First-principles data

| Compound | Symmetry | Case | Method | Strong-absorption onset (α = 10 μm⁻¹) [eV] | R(589 nm) [%] | Optical constant n at 589 nm | Absorption index k at 589 nm | Optical constant n at 193 nm | Absorption index k at 193 nm | measured |
|---|---|---|---|---|---|---|---|---|---|---|
| CHN | I4mm | at 2 GPa | HSE06+D3 | 8.207 | 5.045 | 1.579 | 0.000 | 1.795 | 0.000 | - |
| CsInSe | P4/nmm, no. 129 | - | AM05 | 1.983 | 30.63 | 3.383 | 0.545 | 1.252 | 1.174 | - |
| AuAl₃In₂Se₈ | P-4, no. 81 | - | HSE12 | 3.375 | 22.07 | 2.772 | 0.046 | 2.629 | 1.487 | - |
| CsInBiH | P3m1, no. 156 | (0001) in-plane biaxial strain of +1% | PBEsol | 1.406 | 37.64 | 3.698 | 1.284 | 0.624 | 1.419 | - |
| La₂PbTiO₆ | R3, no. 146 | - | HSE06 | 3.838 | 14.11 | 2.204 | 0.000 | 2.412 | 1.002 | - |
| AgAlSe2 | P-4m2 | +1.5% biaxial strain in the (001) plane | r2SCAN | 3.152 | 21.22 | 2.699 | 0.146 | 2.321 | 1.879 | unstrained AgAlSe2 (chalcopyrite, I-42d): refractive index = 2.47 |
| VCoNiSi₃ | R3m, no. 160 | - | PBEsol | 1.113 | 52.35 | 4.689 | 2.645 | 1.691 | 2.702 | - |
| In₃Al₂Sb₅ | R3m, no. 160 | - | r²SCAN-L | 1.689 | 43.11 | 4.306 | 1.458 | 0.725 | 2.042 | - |